Simulation summary

With HSE12, we obtain for VGe2 (space group P6222) a density of states within about 0.2 eV of the Fermi level of 0.376 states/eV per atom.

Calculations on HfNScTi (space group P3̄m1, trigonal) with SCAN+rVV10 yield a density of states within about 0.2 eV of the Fermi level of 0.722 states/eV per atom.

Calculations on NbZn₂ (space group I4/mmm, tetragonal) with r2SCAN yield a density of states within about 0.2 eV of the Fermi level of 0.289 states/eV per atom and a mean Fermi velocity of 7.104 10⁵ m/s.

With PBEsol, we obtain for Cu₂MgPd₃ (space group P3̄m1, trigonal) (+4.5% isotropic strain within the (101̄0) plane) (remark: doubtful: the k-mesh, or the interpolation on it, may be too coarse) a density of states within about 0.2 eV of the Fermi level of 0.241 states/eV per atom.

Calculations on Ba₄Ga₃Pb (space group Pmm2, orthorhombic) with WC yield a density of states within about 0.2 eV of the Fermi level of 0.984 states/eV per atom.

With LDA, we obtain for CoLiNi₂ (space group P4/mmm, tetragonal) (cell parameters taken from CoNi₂Zn) a density of states within about 0.2 eV of the Fermi level of 0.803 states/eV per atom, a mean Fermi velocity of 3.111 10⁵ m/s, a spin polarisation near the Fermi level of -57.21 % and a largest spin moment on one atom of 1.568 μB.

Calculations on MnNb₅Pt₄ (space group P4/mmm, tetragonal) (cell parameters taken from Nb₅MnRh₄) with BEEF-vdW yield a density of states within about 0.2 eV of the Fermi level of 0.897 states/eV per atom.

Calculations on molybdenum (Mo) (-2.25% isotropic strain within the (111) plane) with r2SCAN-L yield a density of states within about 0.2 eV of the Fermi level of 0.612 states/eV per atom, a mean Fermi velocity of 8.004 10⁵ m/s, an energy relative to the unstrained cell of 21.43 meV/atom and a mean in-plane stress, positive in tension of -9.300 GPa.

With PBEsol, we obtain for NiSi₃Ta (space group P2/m, monoclinic) a density of states within about 0.2 eV of the Fermi level of 0.459 states/eV per atom.

With r2SCAN+rVV10, we obtain for Sn2ZrS3Te3 (space group P3m1) a density of states within about 0.2 eV of the Fermi level of 0.202 states/eV per atom.

Calculations on CaLaFe4Ge4 (space group P4/mmm) with optB86b-vdW+SOC yield a density of states within about 0.2 eV of the Fermi level of 0.939 states/eV per atom, a largest spin moment on one atom of 0.483 μB and a largest orbital moment on one atom, in size of 0.013 μB.

Calculations on A15 vanadium-gallium (space group Pm3̄n, cubic) with PBEsol yield a density of states within about 0.2 eV of the Fermi level of 1.841 states/eV per atom and a spin polarisation near the Fermi level of -0.86 %.